Calculations on CrRu2Rh6 (C2/m) (-1.2% biaxial strain in the (001) plane) with PBEsol+DMFT yield a largest local d moment surviving at long times in the paramagnet of 0.400 μB, a maximum instantaneous local moment of a d shell of 2.119 μB and a quasiparticle mass enhancement 1/Z of 1.235.
Calculations on MoSi2-type Cr₂Al (+0.5% uniaxial deformation along [001]) with PBEsol+DMFT yield a largest local d moment surviving at long times in the paramagnet of 0.272 μB, a maximum instantaneous local moment of a d shell of 1.950 μB and a quasiparticle mass enhancement 1/Z of 1.333.